DD-PBE0 on HSE06 geometries predicts that W incorporated on the Ti sublattice in rutile TiO$_2$ (charge +1, spin 1/2, about D2h symmetry, nucleus: Ti with 6 O at 1.94 to 2.00 Å, 3.6 Å from the atom with the most spin, mean of 4 alike) (remark: hardly checked against measurements for such a metal) has an isotropic ⁴⁷Ti hyperfine coupling a of -4.02 MHz and an axial ⁴⁷Ti hyperfine coupling b (A∥ = a + 2b) of -0.61 MHz.